Calculated properties

Crystal; System; Functional; Remark; Result
pair of neutral Ar and Mo atoms in vacuum; lowest electronic state found, relative to the separate atoms; scalar-relativistic ωB97M-V; not checked against measurements; "interaction energy ΔE_int at 0.25 Å 8150.1 eV; interaction energy ΔE_int at 0.3 Å 5381.4 eV; interaction energy ΔE_int at 0.35 Å 3754.2 eV; interaction energy ΔE_int at 0.4 Å 2620.3 eV; interaction energy ΔE_int at 0.45 Å 1868.8 eV; interaction energy ΔE_int at 0.5 Å 1375.7 eV"
an isolated pair of neutral Br and Sb atoms; lowest electronic state found, relative to the separate atoms; scalar-relativistic CCSD(T); "not checked against measurements; less sure, as one determinant describes the pair poorly"; interaction energy ΔE_int at 0.4 Å 5070.2 eV
pair of neutral As and Se atoms in vacuum; lowest electronic state found, relative to the separate atoms; scalar-relativistic Hartree-Fock; not checked against measurements; "interaction energy ΔE_int at 1.2 Å 54.66 eV; interaction energy ΔE_int at 1.3 Å 35.43 eV; interaction energy ΔE_int at 1.4 Å 22.36 eV; interaction energy ΔE_int at 1.5 Å 13.53 eV; interaction energy ΔE_int at 1.6 Å 7.663 eV; interaction energy ΔE_int at 1.8 Å 1.514 eV"
pair of neutral Mg and W atoms in vacuum; lowest electronic state found, relative to the separate atoms; scalar-relativistic Hartree-Fock; not checked against measurements; "interaction energy ΔE_int at 0.6 Å 704.5 eV; interaction energy ΔE_int at 0.7 Å 410.7 eV; interaction energy ΔE_int at 0.8 Å 257.2 eV"
pair of neutral Cd and W atoms in vacuum; lowest electronic state found, relative to the separate atoms; scalar-relativistic MP2; "not checked against measurements; lacks spin-orbit coupling, which matters here"; "interaction energy ΔE_int at 1.1 Å 166.8 eV; interaction energy ΔE_int at 1.2 Å 108.3 eV; interaction energy ΔE_int at 1.3 Å 71.39 eV; interaction energy ΔE_int at 1.4 Å 47.65 eV; interaction energy ΔE_int at 1.5 Å 32.31 eV; interaction energy ΔE_int at 1.6 Å 22.03 eV"
pair of neutral Pd and Xe atoms in vacuum; lowest electronic state found, relative to the separate atoms; scalar-relativistic LDA; not checked against measurements; "interaction energy ΔE_int at 1.4 Å 44.28 eV; interaction energy ΔE_int at 1.5 Å 27.93 eV; interaction energy ΔE_int at 1.6 Å 17.31 eV; interaction energy ΔE_int at 1.8 Å 5.856 eV; interaction energy ΔE_int at 2 Å 1.125 eV; interaction energy ΔE_int at 2.2 Å -0.613 eV"
pair of neutral Ge and As atoms in vacuum; lowest electronic state found, relative to the separate atoms; scalar-relativistic Hartree-Fock; not checked against measurements; "interaction energy ΔE_int at 0.6 Å 938.8 eV; interaction energy ΔE_int at 0.7 Å 548.8 eV; interaction energy ΔE_int at 0.8 Å 308.1 eV; interaction energy ΔE_int at 0.9 Å 181.1 eV; interaction energy ΔE_int at 1 Å 111.4 eV; interaction energy ΔE_int at 1.1 Å 70.87 eV"
pair of neutral C and Ni atoms in vacuum; lowest electronic state found, relative to the separate atoms; scalar-relativistic CCSD(T); not checked against measurements; "interaction energy ΔE_int at 0.35 Å 944.8 eV; interaction energy ΔE_int at 0.4 Å 676.5 eV; interaction energy ΔE_int at 0.45 Å 489.3 eV; interaction energy ΔE_int at 0.5 Å 352.9 eV; interaction energy ΔE_int at 0.6 Å 180.0 eV; interaction energy ΔE_int at 0.7 Å 94.16 eV"
pair of neutral Ar and Ni atoms in vacuum; lowest electronic state found, relative to the separate atoms; scalar-relativistic LDA; not checked against measurements; "interaction energy ΔE_int at 1.8 Å -0.015 eV; interaction energy ΔE_int at 2 Å -0.363 eV; interaction energy ΔE_int at 2.2 Å -0.200 eV; interaction energy ΔE_int at 2.4 Å -0.186 eV; interaction energy ΔE_int at 2.6 Å -0.178 eV; interaction energy ΔE_int at 2.8 Å -0.152 eV"
pair of neutral Sn and Pt atoms in vacuum; lowest electronic state found, relative to the separate atoms; scalar-relativistic Hartree-Fock; "not checked against measurements; lacks spin-orbit coupling, which matters here"; "interaction energy ΔE_int at 1.1 Å 205.6 eV; interaction energy ΔE_int at 1.2 Å 134.0 eV; interaction energy ΔE_int at 1.3 Å 87.65 eV; interaction energy ΔE_int at 1.4 Å 56.81 eV; interaction energy ΔE_int at 1.5 Å 36.32 eV; interaction energy ΔE_int at 1.6 Å 22.67 eV"
pair of neutral Rh and Lu atoms in vacuum; lowest electronic state found, relative to the separate atoms; scalar-relativistic r2SCAN; not checked against measurements; "interaction energy ΔE_int at 0.8 Å 607.5 eV; interaction energy ΔE_int at 0.9 Å 353.8 eV; interaction energy ΔE_int at 1 Å 208.6 eV; interaction energy ΔE_int at 1.1 Å 124.2 eV; interaction energy ΔE_int at 1.2 Å 73.80 eV; interaction energy ΔE_int at 1.3 Å 42.95 eV"
pair of neutral Ag and Cd atoms in vacuum; lowest electronic state found, relative to the separate atoms; scalar-relativistic LDA; not checked against measurements; "interaction energy ΔE_int at 1.4 Å 45.47 eV; interaction energy ΔE_int at 1.5 Å 28.95 eV; interaction energy ΔE_int at 1.6 Å 18.19 eV; interaction energy ΔE_int at 1.8 Å 6.658 eV; interaction energy ΔE_int at 2 Å 1.846 eV; interaction energy ΔE_int at 2.2 Å -0.070 eV"
an isolated pair of neutral Si and V atoms; lowest electronic state found, relative to the separate atoms; scalar-relativistic MP2; not checked against measurements; "interaction energy ΔE_int at 0.45 Å 937.5 eV; interaction energy ΔE_int at 0.5 Å 696.4 eV; interaction energy ΔE_int at 0.6 Å 414.8 eV; interaction energy ΔE_int at 0.7 Å 265.8 eV; interaction energy ΔE_int at 0.8 Å 172.7 eV; interaction energy ΔE_int at 0.9 Å 108.1 eV"
an isolated pair of neutral Ga and Se atoms; lowest electronic state found, relative to the separate atoms; scalar-relativistic ωB97M-V; not checked against measurements; "interaction energy ΔE_int at 1.2 Å 42.85 eV; interaction energy ΔE_int at 1.3 Å 26.62 eV; interaction energy ΔE_int at 1.4 Å 15.89 eV; interaction energy ΔE_int at 1.5 Å 8.760 eV; interaction energy ΔE_int at 1.6 Å 4.045 eV; interaction energy ΔE_int at 1.8 Å -0.941 eV"
pair of neutral Be and Tl atoms in vacuum; lowest electronic state found, relative to the separate atoms; scalar-relativistic Hartree-Fock; not checked against measurements; "interaction energy ΔE_int at 0.45 Å 741.7 eV; interaction energy ΔE_int at 0.5 Å 551.3 eV; interaction energy ΔE_int at 0.6 Å 325.3 eV"
pair of neutral Ca and Cd atoms in vacuum; lowest electronic state found, relative to the separate atoms; scalar-relativistic Hartree-Fock; not checked against measurements; interaction energy ΔE_int at 3.25 Å 0.341 eV